Relaxed structures from a DFT study of Mg on Si's site at the Si core of the basal 90° Shockley partial in SiC (P63mc)

They can include metastable forms and reference structures, such as a clean host or a free molecule. Learned potentials proposed many of the starting structures, and made any amorphous part.

The defect in the dipole's cell (C448MgSi447, charge -1, net moment 1 μB), relaxed in r2SCAN:
896
Lattice="19.5527 -20.1928 -1.5565 17.7566 20.1928 1.5522 0 0 12.3107" pbc="T T T"
Si 8.974 -2.385 -0.185
C 8.889 -5.501 -0.063
C 17.574 -17.967 -0.009
Si 19.36 -17.345 -0.006
C 19.451 -15.45 -0.008
Si 15.932 -14.799 -0.009
Si 21.237 -14.826 -0.01
C 15.968 -12.904 -0.009
C 21.281 -12.922 -0.012
Si 14.204 -12.274 -0.011
Si 19.508 -12.291 -0.011
Si 24.85 -12.311 -0.019
C 14.204 -10.398 -0.012
C 19.519 -10.397 -0.011
C 24.865 -10.4 -0.014
Si 12.429 -9.787 -0.015
Si 17.741 -9.767 -0.011
Si 23.083 -9.756 -0.012
Si 28.432 -9.762 -0.016
C 12.412 -7.912 -0.02
C 17.721 -7.873 -0.01
C 23.078 -7.844 -0.01
C 28.442 -7.835 -0.011
Si 8.883 -7.35 -0.036
Si 14.172 -7.281 -0.013
Si 19.49 -7.242 -0.01
Si 24.861 -7.197 -0.009
Si 30.237 -7.208 -0.015
C 14.131 -5.404 -0.009
C 19.438 -5.351 -0.008
C 24.836 -5.284 -0.005
C 30.266 -5.299 -0.015
Si 10.645 -4.885 -0.02
Si 5.407 -4.81 -0.021
Si 15.876 -4.748 -0.007
Si 21.204 -4.707 -0.01
Si 32.092 -4.703 -0.008
Si 26.629 -4.609 0.021
C 10.653 -3.054 -0.009
C 5.49 -2.924 -0.018
C 15.776 -2.856 0
C 21.088 -2.813 -0.011
C 32.188 -2.82 -0.008
Si 13.991 -2.253 0.003
Si 3.788 -2.237 0.012
Si 19.269 -2.199 -0.006
Si 24.664 -2.12 0.002
Si 30.415 -2.11 0.018
C 13.787 -0.366 0.027
C 19.056 -0.314 -0.001
C 36.005 -0.306 -0.001
C 26.585 -2.661 0.065
C 4.053 -0.345 0.074
C 30.742 -0.314 0.113
Si 5.929 0.243 0.124
Si 11.992 0.229 0.071
Si 27.226 0.567 0.358
Si 9.405 0.205 1.202
C 8.072 -3.025 1.363
Si 25.112 0.535 1.394
C 8.967 2.095 1.413
C 20.228 -17.981 1.537
Si 22.034 -17.363 1.539
C 22.116 -15.466 1.531
C 16.803 -15.433 1.531
Si 23.915 -14.852 1.523
Si 18.579 -14.811 1.53
C 13.323 -12.877 1.529
C 18.621 -12.913 1.528
C 23.951 -12.94 1.522
Si 16.853 -12.283 1.528
Si 22.175 -12.297 1.526
C 11.549 -10.402 1.526
C 16.859 -10.397 1.527
C 22.19 -10.395 1.527
C 27.539 -10.411 1.522
Si 9.773 -9.802 1.521
Si 15.084 -9.775 1.527
Si 20.407 -9.763 1.528
Si 25.76 -9.756 1.525
C 9.765 -7.937 1.51
C 15.064 -7.891 1.525
C 20.392 -7.862 1.529
C 25.762 -7.834 1.529
Si 11.53 -7.322 1.525
Si 16.825 -7.257 1.529
Si 22.169 -7.226 1.529
Si 27.549 -7.188 1.531
C 6.256 -5.453 1.516
C 11.509 -5.46 1.529
C 16.774 -5.37 1.531
C 22.122 -5.33 1.53
C 27.557 -5.27 1.54
Si 8.029 -4.874 1.457
Si 13.243 -4.786 1.529
Si 18.529 -4.726 1.531
Si 23.898 -4.675 1.53
Si 29.388 -4.66 1.538
C 2.889 -2.871 1.543
C 13.169 -2.895 1.541
C 18.415 -2.833 1.534
C 23.787 -2.779 1.528
Si 6.371 -2.357 1.527
Si 11.397 -2.31 1.526
Si 16.613 -2.217 1.541
Si 21.949 -2.176 1.528
Si 33.122 -2.172 1.532
C 21.711 -0.293 1.521
C 33.386 -0.285 1.527
Si 19.906 0.327 1.535
Si 35.163 0.331 1.539
C 14.384 2.177 1.55
C 19.731 2.219 1.538
C 24.918 2.384 1.544
Si 5.177 2.796 1.546
Si 10.752 2.757 1.515
Si 16.157 2.82 1.545
Si 21.476 2.864 1.535
Si 31.85 2.887 1.546
C 5.246 4.697 1.536
C 10.687 4.659 1.531
C 16.069 4.711 1.541
C 21.398 4.749 1.54
C 31.917 4.781 1.547
Si 7.053 5.307 1.509
Si 12.469 5.314 1.539
Si 17.84 5.354 1.541
Si 23.149 5.405 1.545
C 7.075 7.228 1.527
C 12.443 7.224 1.54
C 17.798 7.249 1.542
C 23.118 7.285 1.543
C 28.421 7.339 1.547
Si 10.654 7.852 1.538
Si 16.013 7.868 1.542
Si 21.342 7.888 1.541
Si 26.65 7.924 1.545
C 10.657 9.768 1.542
C 16.007 9.761 1.544
C 21.328 9.766 1.541
C 26.641 9.785 1.536
Si 14.229 10.399 1.544
Si 19.557 10.396 1.543
Si 24.866 10.388 1.538
C 14.252 12.302 1.549
C 19.571 12.286 1.545
C 24.865 12.255 1.534
Si 16.039 12.928 1.548
Si 21.346 12.9 1.542
C 21.389 14.782 1.544
C 29.455 -2.777 1.551
Si 27.679 -2.086 1.6
C 11.156 -0.42 1.592
C 1.343 -0.317 1.554
C 16.395 -0.331 1.559
Si 3.147 0.302 1.57
Si 14.573 0.284 1.583
Si 29.969 0.375 1.562
C 3.349 2.194 1.553
C 30.079 2.29 1.567
Si 26.666 3.008 1.593
C 26.661 4.862 1.57
Si 28.425 5.475 1.552
C 16.096 14.82 1.552
Si 17.89 15.45 1.552
C 18.005 17.345 1.559
Si 16.252 17.993 1.557
C 28.174 -0.235 1.735
C 6.744 -0.521 1.76
C 8.277 -0.526 2.472
Si 8.808 -2.356 2.906
Si 8.882 -7.337 3.044
C 8.878 -5.476 3.02
Si 10.618 -4.829 3.049
Si 24.692 -2.118 3.04
C 24.416 -0.235 2.991
Si 22.567 0.36 3.043
Si 7.939 2.719 2.973
C 7.952 4.641 3.026
C 17.572 -17.965 3.073
Si 19.36 -17.343 3.074
C 19.449 -15.449 3.07
Si 15.945 -14.784 3.07
Si 21.236 -14.824 3.068
C 15.975 -12.896 3.069
C 21.28 -12.921 3.066
Si 14.206 -12.276 3.069
Si 19.507 -12.29 3.068
Si 24.852 -12.313 3.058
C 14.206 -10.401 3.067
C 19.519 -10.396 3.067
C 24.866 -10.401 3.064
Si 12.433 -9.79 3.064
Si 17.74 -9.768 3.067
Si 23.083 -9.758 3.066
Si 28.432 -9.761 3.063
C 12.419 -7.921 3.059
C 17.72 -7.873 3.068
C 23.077 -7.846 3.068
C 28.442 -7.834 3.072
Si 14.174 -7.282 3.063
Si 19.49 -7.242 3.068
Si 24.86 -7.2 3.067
Si 30.237 -7.208 3.077
C 14.134 -5.404 3.064
C 19.437 -5.352 3.07
C 24.833 -5.29 3.067
C 30.265 -5.297 3.088
Si 5.408 -4.816 3.065
Si 15.876 -4.746 3.07
Si 21.203 -4.707 3.069
Si 32.09 -4.697 3.077
Si 26.626 -4.621 3.068
C 5.496 -2.938 3.074
C 10.575 -2.934 3.056
C 15.772 -2.852 3.077
C 21.088 -2.814 3.068
C 32.185 -2.805 3.085
C 26.574 -2.691 3.064
Si 3.783 -2.247 3.083
Si 13.982 -2.247 3.085
Si 19.271 -2.199 3.072
Si 30.416 -2.104 3.083
C 13.701 -0.366 3.14
C 3.97 -0.349 3.113
C 19.059 -0.315 3.071
C 36.011 -0.304 3.088
C 30.823 -0.245 3.077
Si 5.763 0.241 3.148
Si 0.503 0.319 3.101
Si 17.256 0.31 3.085
Si 32.568 0.354 3.069
C 6.066 2.131 3.069
C 11.663 2.12 3.086
C 17.075 2.203 3.08
C 22.357 2.247 3.076
C 32.708 2.254 3.084
C 27.525 2.389 3.135
Si 13.454 2.781 3.089
Si 18.831 2.842 3.076
Si 24.074 2.93 3.093
Si 34.479 2.867 3.081
Si 29.28 3.006 3.089
C 13.377 4.679 3.08
C 18.743 4.729 3.078
C 24.029 4.803 3.094
C 29.296 4.862 3.084
Si 9.757 5.278 3.065
Si 15.158 5.333 3.081
Si 20.503 5.372 3.079
Si 31.068 5.438 3.083
Si 25.78 5.456 3.099
C 9.757 7.206 3.075
C 15.122 7.236 3.081
C 20.463 7.262 3.08
C 25.766 7.322 3.087
Si 7.976 7.862 3.069
Si 13.333 7.858 3.082
Si 18.684 7.877 3.08
Si 23.992 7.908 3.082
Si 29.309 7.926 3.083
C 13.332 9.762 3.084
C 18.672 9.764 3.081
C 23.981 9.775 3.078
Si 11.553 10.416 3.082
Si 16.898 10.398 3.083
Si 22.21 10.393 3.08
C 11.57 12.336 3.087
C 16.919 12.294 3.086
C 22.216 12.273 3.08
Si 13.368 12.946 3.088
Si 18.698 12.918 3.085
Si 23.989 12.871 3.073
C 13.416 14.839 3.092
C 18.753 14.807 3.089
Si 20.537 15.428 3.086
Si 15.223 15.465 3.092
C 15.335 17.359 3.097
Si 18.909 17.979 3.098
Si 11.822 0.22 3.187
Si 27.885 0.576 3.422
Si 8.338 0.214 4.294
C 8.057 -3.005 4.496
Si 29.97 0.552 4.494
C 8.794 2.082 4.503
C 20.224 -17.979 4.614
Si 22.029 -17.361 4.615
C 22.115 -15.465 4.606
C 16.8 -15.435 4.61
Si 23.914 -14.851 4.598
Si 18.577 -14.813 4.61
C 13.32 -12.884 4.607
C 18.62 -12.914 4.607
C 23.951 -12.94 4.598
Si 16.853 -12.283 4.609
Si 22.175 -12.297 4.604
C 11.55 -10.402 4.602
C 16.859 -10.397 4.607
C 22.19 -10.396 4.605
C 27.538 -10.412 4.599
Si 9.773 -9.803 4.597
Si 15.083 -9.774 4.606
Si 20.408 -9.762 4.606
Si 25.76 -9.755 4.603
C 9.765 -7.939 4.583
C 15.063 -7.889 4.604
C 20.393 -7.86 4.607
C 25.761 -7.833 4.606
Si 11.529 -7.32 4.589
Si 16.825 -7.256 4.606
Si 22.171 -7.223 4.607
Si 27.546 -7.18 4.61
C 6.257 -5.459 4.598
C 11.508 -5.455 4.582
C 16.774 -5.37 4.609
C 22.128 -5.325 4.607
C 27.536 -5.249 4.62
Si 8.02 -4.866 4.556
Si 13.249 -4.797 4.603
Si 18.529 -4.726 4.609
Si 23.907 -4.667 4.605
Si 29.342 -4.605 4.611
C 2.892 -2.865 4.624
C 13.183 -2.916 4.613
C 18.416 -2.833 4.611
C 23.815 -2.763 4.597
C 29.337 -2.634 4.611
Si 11.416 -2.363 4.626
Si 6.375 -2.298 4.61
Si 16.616 -2.217 4.616
Si 21.96 -2.171 4.602
Si 33.128 -2.172 4.617
C 1.36 -0.317 4.65
C 16.411 -0.331 4.622
C 21.714 -0.291 4.583
C 33.37 -0.284 4.624
Si 14.599 0.287 4.639
Si 19.906 0.327 4.603
Si 35.159 0.334 4.628
Si 25.118 0.39 4.596
C 3.364 2.188 4.638
C 14.4 2.18 4.622
C 19.724 2.219 4.615
C 24.957 2.29 4.624
C 30.136 2.405 4.623
Si 10.682 2.684 4.599
Si 5.197 2.782 4.63
Si 16.165 2.823 4.62
Si 21.467 2.863 4.614
Si 31.889 2.936 4.623
C 10.654 4.618 4.61
C 5.253 4.687 4.617
C 16.074 4.712 4.618
C 21.394 4.75 4.617
C 26.657 4.849 4.638
C 31.938 4.813 4.621
Si 7.06 5.293 4.588
Si 12.452 5.294 4.616
Si 17.843 5.355 4.618
Si 23.14 5.418 4.621
Si 28.425 5.456 4.629
C 7.078 7.22 4.604
C 12.435 7.213 4.618
C 17.8 7.25 4.619
C 23.113 7.294 4.62
C 28.423 7.326 4.622
Si 10.651 7.853 4.615
Si 16.015 7.868 4.619
Si 21.339 7.891 4.619
Si 26.65 7.924 4.621
C 10.657 9.769 4.619
C 16.008 9.762 4.621
C 21.326 9.768 4.619
C 26.643 9.784 4.613
Si 14.23 10.402 4.622
Si 19.556 10.397 4.621
Si 24.867 10.389 4.615
C 14.253 12.305 4.626
C 19.57 12.286 4.623
C 24.866 12.26 4.611
Si 16.04 12.929 4.626
Si 21.345 12.9 4.62
C 16.097 14.821 4.63
C 21.388 14.78 4.623
Si 17.891 15.451 4.629
C 18.007 17.347 4.637
Si 16.254 17.994 4.636
Si 27.386 -2.068 4.655
C 6.593 -0.402 4.69
C 26.884 -0.236 4.744
Si 3.176 0.297 4.672
Si 26.666 2.99 4.653
C 11.026 -0.534 4.836
C 9.483 -0.553 5.513
Si 8.974 -2.385 5.971
C 19.448 -15.451 6.149
Si 15.93 -14.8 6.149
Si 21.235 -14.827 6.147
C 15.967 -12.905 6.146
C 21.28 -12.923 6.144
Si 14.203 -12.276 6.146
Si 19.507 -12.291 6.146
Si 24.85 -12.312 6.136
C 14.204 -10.399 6.143
C 19.519 -10.397 6.145
C 24.864 -10.4 6.141
Si 12.429 -9.788 6.141
Si 17.741 -9.767 6.145
Si 23.082 -9.757 6.143
Si 28.432 -9.762 6.139
C 12.412 -7.912 6.136
C 17.721 -7.872 6.145
C 23.075 -7.847 6.145
C 28.442 -7.835 6.145
Si 8.883 -7.35 6.12
Si 14.172 -7.281 6.143
Si 19.49 -7.241 6.146
Si 24.858 -7.2 6.145
Si 30.236 -7.208 6.139
C 8.889 -5.501 6.092
C 14.131 -5.403 6.146
C 19.438 -5.351 6.147
C 24.829 -5.29 6.149
C 30.261 -5.296 6.135
Si 10.645 -4.885 6.136
Si 5.407 -4.81 6.135
Si 15.876 -4.748 6.148
Si 21.204 -4.706 6.145
Si 32.081 -4.688 6.148
C 10.653 -3.054 6.146
C 5.49 -2.924 6.138
C 21.09 -2.81 6.143
C 32.161 -2.785 6.145
Si 19.271 -2.198 6.149
Si 30.374 -2.096 6.134
C 24.269 -0.255 6.131
C 30.641 -0.208 6.076
Si 22.515 0.351 6.141
Si 32.488 0.366 6.138
C 11.69 2.121 6.142
C 22.348 2.246 6.15
Si 7.95 2.723 6.091
Si 24.067 2.935 6.148
C 7.956 4.644 6.126
Si 9.757 5.282 6.145
Si 7.976 7.862 6.147
C 17.565 -17.967 6.152
Si 19.355 -17.346 6.153
Si 26.62 -4.623 6.177
C 15.776 -2.856 6.155
C 26.561 -2.693 6.225
Si 13.991 -2.254 6.158
Si 3.788 -2.237 6.169
Si 24.652 -2.113 6.167
C 13.787 -0.366 6.182
C 4.054 -0.345 6.231
C 19.062 -0.313 6.151
C 36.006 -0.304 6.165
Si 11.992 0.229 6.226
Si 0.491 0.321 6.176
Si 17.247 0.31 6.164
C 6.096 2.14 6.186
C 17.071 2.203 6.161
C 32.693 2.256 6.161
C 27.51 2.379 6.197
Si 13.467 2.793 6.152
Si 18.829 2.839 6.157
Si 34.472 2.864 6.165
Si 29.272 2.959 6.174
C 13.383 4.686 6.155
C 18.742 4.727 6.158
C 24.026 4.808 6.152
C 29.289 4.834 6.166
Si 15.161 5.337 6.156
Si 20.503 5.372 6.158
Si 31.061 5.427 6.162
Si 25.777 5.461 6.165
C 9.758 7.208 6.152
C 15.124 7.237 6.157
C 20.463 7.261 6.159
C 25.765 7.325 6.159
Si 13.334 7.857 6.156
Si 18.684 7.877 6.159
Si 23.991 7.91 6.158
Si 29.309 7.927 6.158
C 13.334 9.76 6.159
C 18.672 9.764 6.16
C 23.981 9.776 6.155
Si 11.555 10.412 6.159
Si 16.898 10.398 6.161
Si 22.209 10.393 6.157
C 11.575 12.326 6.164
C 16.919 12.295 6.164
C 22.216 12.272 6.158
Si 13.369 12.947 6.166
Si 18.699 12.919 6.163
Si 23.99 12.868 6.152
C 13.418 14.844 6.171
C 18.754 14.808 6.167
Si 20.538 15.431 6.165
Si 15.224 15.466 6.17
C 15.337 17.361 6.175
Si 18.911 17.98 6.18
Si 5.93 0.244 6.28
Si 27.191 0.555 6.418
Si 9.406 0.205 7.357
C 8.072 -3.026 7.518
Si 8.029 -4.875 7.612
Si 25.133 0.547 7.628
C 8.967 2.095 7.569
C 20.224 -17.982 7.694
Si 22.031 -17.365 7.695
C 22.115 -15.468 7.687
C 16.795 -15.438 7.687
Si 23.914 -14.853 7.678
Si 18.572 -14.815 7.686
C 13.323 -12.882 7.684
C 18.619 -12.915 7.684
C 23.951 -12.941 7.677
Si 16.851 -12.285 7.685
Si 22.174 -12.298 7.682
C 11.549 -10.405 7.681
C 16.858 -10.398 7.683
C 22.19 -10.396 7.683
C 27.539 -10.411 7.677
Si 9.773 -9.803 7.677
Si 15.083 -9.777 7.683
Si 20.407 -9.764 7.684
Si 25.759 -9.756 7.68
C 9.765 -7.938 7.666
C 15.063 -7.891 7.681
C 20.391 -7.863 7.685
C 25.761 -7.835 7.684
Si 11.53 -7.323 7.681
Si 16.825 -7.257 7.684
Si 22.168 -7.227 7.684
Si 27.548 -7.19 7.688
C 6.256 -5.454 7.671
C 11.509 -5.461 7.684
C 16.774 -5.37 7.687
C 22.12 -5.332 7.685
C 27.554 -5.274 7.697
Si 13.243 -4.786 7.684
Si 18.529 -4.726 7.686
Si 23.896 -4.677 7.686
Si 29.384 -4.661 7.687
C 2.888 -2.87 7.699
C 13.169 -2.895 7.696
C 18.416 -2.832 7.688
C 23.78 -2.784 7.688
C 29.445 -2.777 7.684
Si 6.372 -2.357 7.683
Si 11.397 -2.31 7.681
Si 16.614 -2.217 7.696
Si 21.945 -2.174 7.687
Si 33.106 -2.169 7.697
Si 27.665 -2.106 7.721
C 11.157 -0.42 7.747
C 1.342 -0.318 7.713
C 16.396 -0.331 7.712
C 21.696 -0.293 7.686
C 33.339 -0.279 7.683
Si 3.147 0.302 7.727
Si 14.574 0.284 7.737
Si 19.899 0.328 7.694
Si 35.138 0.333 7.696
Si 29.929 0.387 7.686
C 3.349 2.193 7.71
C 14.384 2.177 7.705
C 19.728 2.22 7.696
C 30.073 2.29 7.705
C 24.913 2.4 7.698
Si 5.177 2.796 7.702
Si 10.752 2.757 7.67
Si 16.157 2.82 7.7
Si 21.474 2.863 7.694
Si 31.843 2.886 7.707
Si 26.653 3.041 7.716
C 5.245 4.696 7.692
C 10.687 4.658 7.686
C 16.069 4.711 7.697
C 21.398 4.749 7.698
C 31.914 4.78 7.7
C 26.658 4.882 7.707
Si 7.053 5.307 7.664
Si 12.469 5.314 7.694
Si 17.84 5.354 7.696
Si 23.149 5.406 7.701
Si 28.428 5.473 7.7
C 7.075 7.228 7.682
C 12.443 7.223 7.696
C 17.799 7.249 7.697
C 23.118 7.286 7.699
C 28.423 7.338 7.694
Si 10.653 7.852 7.693
Si 16.013 7.868 7.698
Si 21.342 7.888 7.697
Si 26.65 7.923 7.698
C 10.657 9.768 7.697
C 16.007 9.762 7.699
C 21.328 9.766 7.697
C 26.642 9.785 7.691
Si 14.229 10.4 7.699
Si 19.557 10.396 7.698
Si 24.866 10.388 7.693
C 14.252 12.304 7.703
C 19.572 12.286 7.701
C 24.865 12.255 7.69
Si 16.04 12.929 7.704
Si 21.346 12.9 7.698
C 16.096 14.822 7.708
C 21.389 14.782 7.7
Si 17.89 15.45 7.707
C 18.004 17.346 7.715
Si 16.251 17.995 7.715
C 28.171 -0.252 7.753
C 6.745 -0.521 7.916
C 8.277 -0.526 8.628
Si 8.808 -2.356 9.061
C 30.752 -0.312 9.108
Si 7.939 2.719 9.128
C 17.56 -17.97 9.226
Si 19.35 -17.347 9.229
C 19.445 -15.451 9.225
Si 15.933 -14.791 9.226
Si 21.232 -14.826 9.223
C 15.973 -12.899 9.224
C 21.278 -12.922 9.221
Si 14.205 -12.279 9.224
Si 19.506 -12.292 9.223
Si 24.852 -12.313 9.214
C 14.206 -10.402 9.222
C 19.518 -10.398 9.223
C 24.866 -10.401 9.219
Si 12.432 -9.793 9.219
Si 17.74 -9.769 9.223
Si 23.084 -9.757 9.221
Si 28.432 -9.761 9.219
C 12.418 -7.923 9.214
C 17.72 -7.874 9.223
C 23.077 -7.846 9.223
C 28.442 -7.835 9.228
Si 8.882 -7.337 9.2
Si 14.174 -7.283 9.218
Si 19.489 -7.243 9.224
Si 24.861 -7.199 9.223
Si 30.236 -7.208 9.231
C 8.878 -5.476 9.175
C 14.134 -5.405 9.219
C 19.436 -5.352 9.225
C 24.835 -5.288 9.223
C 30.264 -5.298 9.24
Si 5.408 -4.816 9.221
Si 10.618 -4.829 9.204
Si 15.876 -4.746 9.225
Si 21.202 -4.709 9.225
Si 32.089 -4.703 9.234
Si 26.628 -4.616 9.226
C 5.496 -2.939 9.229
C 10.576 -2.934 9.211
C 15.773 -2.852 9.232
C 21.084 -2.816 9.225
C 32.184 -2.821 9.241
C 26.583 -2.672 9.222
Si 3.783 -2.247 9.238
Si 13.982 -2.247 9.24
Si 19.268 -2.199 9.229
Si 24.677 -2.125 9.204
Si 30.414 -2.106 9.215
C 19.05 -0.315 9.228
C 24.365 -0.257 9.185
C 35.994 -0.304 9.24
Si 17.251 0.31 9.241
Si 32.468 0.344 9.236
Si 22.544 0.352 9.216
Si 27.314 0.598 9.161
C 6.066 2.131 9.224
C 11.663 2.12 9.242
C 17.073 2.203 9.236
C 22.359 2.244 9.235
C 32.677 2.245 9.244
C 27.514 2.418 9.249
Si 13.454 2.781 9.244
Si 18.829 2.842 9.233
Si 24.076 2.934 9.247
Si 34.452 2.858 9.243
C 7.952 4.641 9.182
C 13.377 4.679 9.235
C 18.743 4.729 9.234
C 29.286 4.856 9.224
Si 9.757 5.278 9.22
Si 15.158 5.333 9.237
Si 20.503 5.373 9.235
Si 31.06 5.428 9.242
C 9.757 7.206 9.23
C 15.122 7.236 9.236
C 20.463 7.262 9.236
C 25.768 7.32 9.242
Si 7.976 7.862 9.225
Si 13.333 7.858 9.237
Si 18.684 7.877 9.236
Si 23.994 7.908 9.238
Si 29.31 7.922 9.237
C 13.332 9.763 9.238
C 18.672 9.764 9.237
C 23.982 9.774 9.233
Si 11.553 10.417 9.237
Si 16.898 10.398 9.238
Si 22.21 10.392 9.235
C 11.569 12.337 9.24
C 16.919 12.295 9.241
C 22.216 12.272 9.236
Si 13.367 12.949 9.24
Si 18.698 12.918 9.24
Si 23.989 12.871 9.229
C 13.412 14.844 9.242
C 18.753 14.807 9.244
Si 20.537 15.428 9.241
Si 15.219 15.469 9.246
C 15.324 17.365 9.248
C 13.702 -0.365 9.295
C 3.971 -0.35 9.269
Si 5.763 0.24 9.303
Si 11.822 0.22 9.342
Si 0.492 0.319 9.255
Si 29.285 2.979 9.26
C 24.031 4.806 9.251
Si 25.785 5.455 9.254
Si 18.908 17.979 9.254
Si 8.338 0.214 10.45
C 9.765 -7.94 10.738
Si 11.529 -7.32 10.744
C 11.508 -5.455 10.737
Si 8.02 -4.866 10.711
C 8.057 -3.005 10.651
C 21.688 -0.295 10.745
Si 25.163 0.401 10.738
C 8.795 2.082 10.659
Si 7.06 5.293 10.744
C 20.224 -17.98 10.765
Si 22.029 -17.361 10.768
C 22.114 -15.465 10.76
C 16.797 -15.439 10.765
Si 23.914 -14.851 10.753
Si 18.573 -14.815 10.765
C 13.321 -12.884 10.764
C 18.619 -12.915 10.763
C 23.951 -12.94 10.753
Si 16.852 -12.285 10.763
Si 22.175 -12.297 10.758
C 11.549 -10.405 10.758
C 16.858 -10.398 10.762
C 22.19 -10.395 10.76
C 27.538 -10.413 10.755
Si 9.774 -9.804 10.752
Si 15.083 -9.775 10.76
Si 20.407 -9.763 10.761
Si 25.76 -9.754 10.758
C 15.062 -7.889 10.759
C 20.393 -7.861 10.762
C 25.762 -7.831 10.762
Si 16.824 -7.256 10.762
Si 22.171 -7.224 10.762
Si 27.546 -7.177 10.766
C 6.257 -5.46 10.753
C 16.773 -5.37 10.764
C 22.127 -5.327 10.763
C 27.54 -5.244 10.776
Si 13.249 -4.797 10.758
Si 18.528 -4.727 10.764
Si 23.906 -4.672 10.762
Si 29.352 -4.604 10.77
C 2.89 -2.865 10.778
C 13.183 -2.916 10.768
C 18.414 -2.834 10.768
C 23.811 -2.773 10.757
C 29.364 -2.649 10.775
Si 11.416 -2.363 10.781
Si 6.375 -2.298 10.765
Si 16.614 -2.217 10.772
Si 21.954 -2.175 10.759
Si 33.12 -2.181 10.771
Si 27.45 -2.068 10.805
C 6.594 -0.402 10.845
C 1.357 -0.318 10.801
C 16.408 -0.331 10.779
C 33.336 -0.292 10.772
Si 3.174 0.297 10.825
Si 14.598 0.286 10.795
Si 19.893 0.326 10.762
Si 35.131 0.33 10.777
Mg 29.712 0.389 10.778
C 3.363 2.188 10.792
C 14.399 2.18 10.778
C 19.724 2.22 10.771
C 24.972 2.288 10.776
C 30.073 2.45 10.789
Si 10.682 2.684 10.754
Si 5.197 2.781 10.785
Si 16.164 2.823 10.775
Si 21.468 2.864 10.769
Si 31.821 2.905 10.782
Si 26.683 2.985 10.814
C 10.654 4.618 10.766
C 5.253 4.686 10.772
C 16.073 4.712 10.774
C 21.395 4.751 10.773
C 26.665 4.843 10.794
C 31.931 4.803 10.78
Si 12.452 5.294 10.771
Si 17.842 5.355 10.774
Si 23.143 5.418 10.778
Si 28.435 5.449 10.784
C 7.078 7.22 10.76
C 12.435 7.213 10.773
C 17.8 7.25 10.775
C 23.114 7.293 10.776
C 28.425 7.323 10.777
Si 10.652 7.853 10.77
Si 16.014 7.868 10.775
Si 21.34 7.891 10.775
Si 26.654 7.919 10.778
C 10.657 9.769 10.774
C 16.008 9.762 10.776
C 21.327 9.768 10.774
C 26.643 9.78 10.769
Si 14.23 10.401 10.776
Si 19.556 10.397 10.776
Si 24.869 10.388 10.771
C 14.252 12.304 10.778
C 19.571 12.286 10.778
C 24.866 12.259 10.767
Si 16.039 12.93 10.779
Si 21.345 12.899 10.776
C 16.095 14.822 10.782
C 21.388 14.78 10.778
Si 17.889 15.451 10.784
C 18.002 17.348 10.791
Si 16.247 17.994 10.79
C 27.125 -0.183 10.88
C 11.026 -0.534 10.992
C 9.484 -0.553 11.668
C 24.281 -0.261 12.242
Si 7.95 2.722 12.247
Si 0.489 0.32 12.326
Si 17.244 0.31 12.322
Si 32.471 0.342 12.311
Si 22.516 0.35 12.274
C 6.096 2.14 12.34
C 11.69 2.121 12.297
C 17.071 2.203 12.317
C 22.357 2.245 12.301
C 32.679 2.244 12.316
Si 13.466 2.793 12.308
Si 18.829 2.84 12.312
Si 24.077 2.934 12.304
Si 34.456 2.857 12.317
Si 29.277 2.963 12.324
C 7.956 4.644 12.281
C 13.382 4.686 12.311
C 18.742 4.728 12.313
C 24.032 4.804 12.308
C 29.283 4.847 12.342
Si 9.757 5.282 12.3
Si 15.161 5.337 12.311
Si 20.503 5.372 12.313
Si 25.787 5.448 12.329
Si 31.057 5.425 12.317
C 9.758 7.208 12.307
C 15.124 7.237 12.313
C 20.463 7.262 12.314
C 25.769 7.316 12.318
Si 7.976 7.862 12.302
Si 13.334 7.857 12.311
Si 18.683 7.877 12.314
Si 23.995 7.906 12.315
Si 29.309 7.922 12.316
C 13.334 9.76 12.313
C 18.672 9.764 12.315
C 23.983 9.773 12.311
Si 11.555 10.411 12.314
Si 16.898 10.398 12.316
Si 22.211 10.392 12.313
C 11.575 12.325 12.319
C 16.918 12.295 12.318
C 22.216 12.271 12.313
Si 13.371 12.941 12.32
Si 18.698 12.919 12.318
Si 23.99 12.868 12.307
C 13.421 14.831 12.323
C 18.753 14.808 12.321
Si 20.537 15.431 12.32
Si 15.223 15.464 12.324
C 15.335 17.359 12.329
Si 18.909 17.98 12.333
C 27.513 2.384 12.378
